Calculated properties

Q: What does r²SCAN on HSE06 geometries give for a F–vacancy defect pair (F_i–Vac_Ga) in wurtzite gallium nitride (charge -1, spin 1/2, about C1 symmetry, nucleus: Ga with 4 N at 1.91 to 1.96 Å, 1.91 Å from the atom with the most spin) (remark: the isotropic part lacks core polarization; in a test radical the isotropic part was over 25% off the all-electron value)?
A: The isotropic ⁶⁹Ga hyperfine coupling a is -101 MHz and the axial ⁶⁹Ga hyperfine coupling b (A∥ = a + 2b) is 1.12 MHz.